Calculated properties

When a Sc substitutional on Hf complexed with a N substitutional on O in ferroelectric orthorhombic hafnium oxide (charge +1, spin 1/2, on the O site with 3 Hf at a mean 2.10 Å, about C1 symmetry, nucleus: Hf with 7 O at 2.09 to 2.29 Å, 3.08 Å from the atom with the most spin) is calculated with PBEsol on HSE06 geometries (remark: the electron may be partly the host's own; the isotropic part lacks core polarization), the isotropic hyperfine coupling constant of ¹⁷⁷Hf is 30.0 MHz and the dipolar ¹⁷⁷Hf hyperfine coupling constant T (A∥ = a<sub>iso</sub> + 2T) is 3.08 MHz.
When a Ta substitutional on Hf complexed with an Al substitutional on Hf in HZO [Pc] (polar orthorhombic phase, Hf and Zr in alternate (001) planes, charge +1, spin 1/2, about C1 symmetry, nucleus: Hf with 7 O at 2.05 to 2.27 Å, 3.72 Å from the atom with the most spin) is calculated with PBEsol on HSE06 geometries (remark: the isotropic part lacks core polarization), the isotropic hyperfine coupling constant of ¹⁷⁷Hf is -7.48 MHz and the dipolar ¹⁷⁷Hf hyperfine coupling constant T (A∥ = a<sub>iso</sub> + 2T) is 0.17 MHz.